Within r²SCAN+rVV10, Sc4AsTe4 [C2/m] is found to have a unscreened plasma energy of free electrons of 2.62 eV, a least unscreened plasma energy over polarisations of 2.15 eV, a lowest plasmon of 0.86 eV, a width of clear window above plasmon of 0.20 eV, a sunlight absorbed by an opaque piece of 64 % and a daylight through a 10 nm film of 37 %.

half-Heusler ScAuPb was studied in r2SCAN, where its r2SCAN gap without the coupling equals 0.15 eV.

Within r2SCAN, Sr3C3Te [P-6m2] is found to have an energy of formation of -0.62 eV per atom.

Within r²SCAN+U, NiCmO3 [Pnma] is found to have a nearest neighbours (Ni–O) of 1.96 Å and a nearest neighbours (Cm–O) of 2.31 Å.

Y5Pt2Sb [I4/mcm] was studied in r2SCAN, where its shear modulus equals 26.3 GPa, its Young's modulus equals 70.4 GPa, its Poisson ratio equals 0.34, its density equals 7.73 g/cm³, its hydrostatic bulk modulus equals 73.3 GPa and its universal anisotropy index equals 1.4.

Within r2SCAN, Ag6Au5Ga [Immm] is found to have a calculated band gap of 0.00 eV.

KCuZrSe3 [Cmcm] was studied in r2SCAN, where its bulk over shear modulus equals 1.63, its longitudinal sound speed equals 3.70 km/s, its transverse sound speed equals 2.15 km/s, its mean sound speed equals 2.39 km/s, its Debye temperature equals 245 K and its minimum lattice thermal conductivity equals 0.53 W/(m K).

Within r2SCAN, Ca4MgCu [F-43m] is found to have a shear modulus of 11.6 GPa, a Young's modulus of 30.3 GPa, a Poisson ratio of 0.31, a density of 2.13 g/cm³, a hydrostatic bulk modulus of 26.4 GPa and a universal anisotropy index of 0.00.